Computed values

Within HSE06 ΔSCF on r2SCAN geometries, Ga on In's site in InGaZnO4 [P2/m] (Ga and Zn ordered in rows, charge 0, on the In site with 6 O at 2.17 to 2.23 Å, atom: O with 2 Ga at 1.94 to 2.12 Å and 2 In at 2.22 Å, 2.1 Å from the defect) (remark: such values missed their lab check) is found to have an oxygen 1s core-electron binding energy minus its value at the same site in the defect-free lattice of -0.05 eV and a ΔE_B(O 1s) relative to the perfect-crystal O site average of -0.14 eV.
An O atom (bonded to 2 Si at 1.63 to 1.64 Å with an angle of 138°; 3.4 Å from the defect's centre; 0.1 Å into the Si from the interface) at a Si dangling bond (backed by three Si, a centre of the Pb family) (charge -1; 1.1 Å into the Si from the interface) in a stack of atomistic model 4 of SiO₂ on the (001) surface of silicon was studied in PBEsol ΔSCF on HSE06 geometries (remark: atoms' shifts narrowly missed their lab check; one small model of the interface; includes this model's interface dipole), where its E_B − ⟨E_B⟩ for O 1s (average taken inside the amorphous SiO₂ without the defect) equals -1.72 eV, its initial-state contribution to the O 1s core-level shift relative to the mean line position inside defect-free amorphous SiO₂ equals -0.44 eV and its screening contribution to the O 1s binding-energy shift with respect to the average inside the a-SiO₂ without the defect equals -1.28 eV.
Within r2SCAN ΔSCF, the (Nᵢ + Nᵢ) complex in monoclinic HfO₂ [#14] (charge -2, on the O site with 3 Hf at 2.04 to 2.14 Å, atom: O with 4 Hf at 2.10 to 2.57 Å, 2 N at 2.31 to 2.65 Å and 3 O at 2.39 to 2.56 Å, part of the defect) (remark: such values missed their lab check) is found to have a ΔE_B(O 1s) relative to the perfect-crystal O site average of -1.43 eV, an initial-state contribution to the O 1s core-level shift relative to the average over O sites in the perfect crystal of -1.08 eV and a final-state relaxation contribution to the O 1s BE shift from the perfect-lattice O site average of -0.35 eV.
An O atom (neighbours Ga at 1.83 Å (which has 4 O), In at 2.03 Å (5 O), In at 2.15 Å (6 O)) in amorphous 5:1:3 indium-gallium-zinc oxide (no defects, quench #3) was studied in r2SCAN ΔSCF (remark: not checked against measurements; a learned potential made the glass), where its ΔE_B(O 1s) with respect to the pristine-film O average equals -0.17 eV.
An O atom (neighbours In at 2.00 Å (which has 5 O), In at 2.07 Å (5 O), In at 2.10 Å (6 O)) in amorphous In-Ga oxide (In:Ga = 3:1) (defect-free, quenched sample 2) was studied in r2SCAN ΔSCF (remark: not checked against measurements; a learned potential made the glass), where its ΔE_B(O 1s) with respect to the pristine-film O average equals -0.18 eV.
An O atom (bonded to 2 Si at 1.61 to 1.63 Å with an angle of 135°; 2.6 Å into the amorphous SiO2 from the SiO2/HfO2 interface nearest the channel's lower face) in a stack of HfO₂-on-SiO₂ dielectric stack on the (110) surface of silicon was studied in r2SCAN ΔSCF on HSE06 geometries (remark: atoms' shifts narrowly missed their lab check; one small model of the interface), where its O 1s photoelectron peak shift in binding energy, zeroed at the mean line within the amorphous SiO₂ film on the channel's upper side equals 0.13 eV.
An O atom (in a molecule with no bond to the surface; bonded to C and Si; accepting an H bond from O; one of 3 alike) of intact adsorbed SiPh(OMe)3 on α-cristobalite SiO₂(101) slab with single (Q3) silanols at a coverage of 4.9 nm⁻² (coverage 0.61 × 10¹⁴ cm⁻²) was studied in HSE06 ΔSCF on r2SCAN+rVV10 geometries (remark: not checked against measurements), where its core-level O 1s binding-energy shift (relative to O bonded to C and Si in gaseous SiPh(OMe)3) equals 0.76 eV.
Within PBEsol ΔSCF on r2SCAN geometries, a vacancy of Al next to interstitial H in α-Al2O3 [R-3c] (charge -2, atom: O with 3 Al at 1.77 to 1.85 Å, 2.0 Å from the defect) (remark: such values missed their lab check) is found to have a ΔE_B(O 1s) relative to the perfect crystal of -1.93 eV.
An O atom (neighbours Zn at 2.02 Å (which has 4 O), In at 2.08 Å (5 O), In at 2.12 Å (5 O), In at 2.32 Å (6 O); 2.94 Å from the defect) at an O vacancy holding one H (charge +1; as H on metal; the missing O was bonded to 4 In; nearest metals In at 2.1 Å, In at 2.2 Å, In at 2.8 Å, Zn at 3.2 Å and In at 3.2 Å) in amorphous InZnO_x (In/Zn = 1/1) was studied in LAK ΔSCF on r2SCAN geometries (remark: not checked against measurements; a learned potential made the glass; includes a lasting rearrangement of the glass; without the cell's charged background, about 0.2 eV higher per unit of positive charge), where its ΔE_B(O 1s) with respect to the pristine-film O average equals 0.19 eV.
An O atom (bonded to 1 Hf at 2.01 Å and 2 W at 2.02 to 2.09 Å; 2.6 Å from the defect's centre; 1.6 Å into the monoclinic HfO2(010) from the electrode's outer plane) at interstitial N (1.7 Å into the monoclinic HfO2(010) from the electrode's outer plane) in a stack of (010)-oriented monoclinic HfO₂ between (110)-oriented tungsten electrodes with an additional 5.6 oxygen atoms per square nanometre was studied in PBEsol ΔSCF on r2SCAN geometries (remark: atoms' shifts narrowly missed their lab check; one small model of the interface; atoms move off their sites; the shift's zero is unsure by a few tenths of an eV), where its O 1s BE shift (zero at the mean line of defect-free monoclinic HfO₂(010), 3–5.5 Å from the metal) equals -0.67 eV, its O 1s binding energy shift due to initial-state effects, taking as reference the mean line 3 to 5.5 Å from the metal in the defect-free monoclinic HfO₂(010) film equals 0.09 eV and its final-state relaxation contribution to the O 1s binding energy shift relative to the average for atoms 3 to 5.5 Å from the metal in pristine monoclinic HfO₂(010) equals -0.76 eV.
The mean line of the regular O atoms inside the amorphous SiO2 in a stack of amorphous HfO₂ on an amorphous SiO₂ substrate was studied in PBEsol ΔSCF on HSE06 geometries (remark: one small model of the interface; includes this model's interface dipole), where its O 1s binding energy shift relative to the average inside the amorphous HfO₂ equals 1.71 eV.
Within r2SCAN ΔSCF, Mg_Hf in monoclinic HfZrO₄ [#7] (polar orthorhombic phase, Hf and Zr in alternate (001) planes, charge -2, atom: O with 2 Zr at 2.07 to 2.21 Å, 1 Hf at 2.15 Å and 1 Mg at 2.29 Å, 2.3 Å from the defect) (remark: such values missed their lab check) is found to have an oxygen 1s core-electron binding energy minus its value at the same site in the defect-free lattice of -0.77 eV, a ΔE_B(O 1s) relative to the perfect-crystal O site average of -0.55 eV, an O 1s BE shift due to initial-state effects, relative to the same lattice site in the pristine bulk of -0.78 eV and a ΔE_B(O 1s) due to final-state effects (vs. the same site in the pristine host) of 0.01 eV.